DFT results

Within LAK on r2SCAN geometries, a Ga atom (bonded to 4 O; 2.94 Å from the defect) at interstitial H (charge +1; as a hydroxyl; nearest metals Ga at 2.3 Å, In at 2.6 Å, Ga at 2.6 Å, Zn at 2.7 Å and Ga at 2.9 Å) in amorphous InGaZnO4 (remark: such values missed their lab check; a learned potential made the glass) is found to have a ⁷¹Ga QCC (C_Q) of -16.3 MHz.

Cd on Ir's site in fcc Ir [Fm-3m] was studied in r²SCAN (remark: the same calculation in PBEsol missed its lab check), where its relaxation volume equals 3.9 Å3, its biaxial strain coefficient of the formation energy, (111) plane, tensile strain positive equals -139 meV/% and its strain derivative of the defect formation energy under uniaxial tension along [100] equals -41 meV/%.

The Ge_Si–O_i center in alpha-quartz SiO2 (charge -1, spin 1/2, about C1 symmetry, nucleus: Si with 4 O at 1.60 to 1.62 Å, 4.25 Å from the atom with the most spin) was studied in HSE, where its Voronoi atomic spin population ρ equals -0.001 electrons.

The Au_C defect in 3C-SiC was studied in r2SCAN with HSE06 band edges (remark: an unsure finite-size correction), where its ZPL energy for hole capture by the +2 charge state equals 1.35 eV, its lattice relaxation energy for hole capture by the +2 charge state equals 0.30 eV, its mean energy of the phonons coupled to hole capture by a centre of charge +2 equals 72 meV, its lower-bound Huang-Rhys factor for capture of a hole by the defect with charge +2 equals 4.2, its classical hole capture barrier from the configuration coordinate diagram (initial charge +2) equals 0.90 eV and its photoluminescence linewidth at 300 K for recombination of a valence-band hole with the defect in charge state +2 equals 0.37 eV.

thermal ALD of Al3Ti on Al-terminated Al3Ti(110) from Ti(C6H6)2, then Al(CH3)3, then H2 (doses: 10 Pa for 2 s then 100 Pa for 10 s then 100 Pa for 10 s, with 5 s purges) was studied in a mean-field microkinetic model on optB88-vdW//rev-vdW-DF2 (worse than guessing on published processes) (remark: this model missed its lab check; the model has no sink for the precursor's carbon, so any that stays limits growth; saturation is unsure, as dense layers rebuild the surface; no growth of Al3Ti, with solid TiC favoured; that may be false, as this functional puts deposition too far uphill; not yet steady; the lack of growth may be false, as a ligand can't leave in the model), where its net Al atom uptake per ALD cycle at 100 °C equals -0.0078 atoms/nm² and its net Ti atom uptake per ALD cycle at 100 °C equals 0.00 atoms/nm².

Sb on Al's site in alpha-Al2O3 [R-3c] (charge -1, spin 1/2, about C3 symmetry, nucleus: Al with 6 O at 1.85 to 2.00 Å, 4.63 Å from the atom with the most spin, mean of 3 alike) was studied in PBEsol on HSE06 geometries, where its ²⁷Al CQ equals 2.54 MHz and its Voronoi atomic spin population ρ equals 0.003 electrons.

the oxidative addition [Rh(Me-amd)(CO)2] + HCl → [RhH(Me-amd)Cl(CO)2] in the gas phase (Me-amd: N,N'-dimethylacetamidinate) was studied in transition-state theory with Eckart tunneling on PW6B95-D3(BJ)//ωB97X-D3(BJ) (remark: the same calculation in ωB97M-V missed its lab check on rates; may be far slower at low pressure), where its log10 of the high-pressure-limit rate constant (cm³ molecule⁻¹ s⁻¹) at 100 °C equals -24.0, its log10 of the high-pressure-limit rate constant (cm³ molecule⁻¹ s⁻¹) at 200 °C equals -21.8, its log10 of the high-pressure-limit rate constant (cm³ molecule⁻¹ s⁻¹) at 300 °C equals -20.4 and its log10 of the high-pressure-limit rate constant (cm³ molecule⁻¹ s⁻¹) at 400 °C equals -19.3.

Interstitial Fe in beta-Si3N4 [P63/m] (net spin 3 μB at charge -1 and 2 μB at charge -2, in a metastable form at charge -1) was studied in DD-r2SCAN (remark: a lower electronic state was found; the carrier changes its orbital on the way; such barriers missed their lab check, and real ones can be far lower), where its Marcus barrier for conduction-band electron capture by the -1 charge state equals 0.07 eV.

Within B2GP-PLYP-D3(BJ)//ωB97X-D3(BJ), the gas-phase dissociative electron attachment e⁻ + SiMe3(Me-amd) → SiMe2(Me-amd) + CH3⁻ (Me-amd: N,N'-dimethylacetamidinato) (remark: not checked against measurements) is found to have a thermodynamic threshold energy at 0 K of 3.56 eV.

Within HISS, an O vacancy holding two H in amorphous In-Ga-Zn oxide (In:Ga:Zn = 3:1:2) (remark: a learned potential made the glass; not checked against measurements) is found to have a standard deviation over sites of the Fermi level at which charge states +2 and 0 have equal formation energy of 0.18 eV and a site-to-site standard deviation of the +2/0 thermodynamic transition level, allowing any energy-lowering hop in each charge state of 0.18 eV.

Within r2SCAN+rVV10//rev-vdW-DF2, cyclo[C(CCH)CCHCHCH] adsorbed on Rh(211) (remark: the same calculation in rev-vdW-DF2 missed its lab check; the slab's lower magnetic state isn't used) is found to have a formation energy referenced to gas-phase CH4 and H2 of 7.05 eV.

Within transition-state theory on CCSD(T)//PBE0-D3(BJ), the gas-phase reaction SnMe3(NiPr2) → SnMe3(NHiPr) + propene (remark: not checked against measurements) is found to have a log10 of the high-pressure-limit rate constant in s⁻¹ at 200 °C of -15.1, a log10 of the high-pressure-limit rate constant in s⁻¹ at 300 °C of -10.2 and a log10 of the high-pressure-limit rate constant in s⁻¹ at 400 °C of -6.7.